First-principles data

| crystal | symmetry | method | mean density of states in a window of roughly ±0.2 eV centred on EF [states/eV per atom] | spin polarization ratio near the Fermi energy [%] | largest atomic spin magnetic moment [μ_B] |
|---|---|---|---|---|---|
| RuNbO4 | Cmmm, orthorhombic | r2SCAN | 0.357 | -68.20 | 0.959 |